{"formula": "SrGeV2O8", "sg": "No. 12", "case": "(110) slab, d_slab = 9.2 Å", "xc": "DFT-HSE06", "electron affinity [eV]": 5.0}
{"formula": "ordered Ga1.5Al0.5Se0.5Te2.5", "sg": "No. 8", "case": "(010) slab, d_slab = 8.3 Å", "xc": "DFT (LDA)", "electron affinity [eV]": 4.2}
{"formula": "Ge", "sg": "P43212", "case": "(100) surface, 14.8 Å film, hydrogen-capped", "xc": "optB88-vdW", "electron affinity [eV]": 4.1}
{"formula": "K2PbSeTe", "sg": "No. 11", "case": "(010) slab, d_slab = 9.0 Å", "xc": "DFT-HSE06", "electron affinity [eV]": 1.7}